Simulation summary

At the r2SCAN meta-GGA level, orthorhombic Zn2Mg2S3Te (Pmm2, No. 25) (remark: doubtful: it includes the strain energy of another functional's geometry) shows an E_form of -1.1 eV per atom.

At the GGA-PBE level, cubic perovskite silver tantalate shows an E_form of -2.0 eV per atom.

At the revTPSS level, AlInPBr (Pm) (2 + 2 superlattice) shows an electron effective mass of 0.34 m_e.

According to GGA-PBEsol, MgZnSi2S6 (P1) (2 + 2 superlattice) has a density ρ of 2.639 g cm⁻³, a mean NN distance of 2.149 angstrom, an a-axis lattice constant of 6.234 angstrom, a lattice parameter b of 6.495 angstrom, a length of lattice vector c of 12.15 angstrom and an avg. distance from Zn to its 4 NNs of 2.348 angstrom.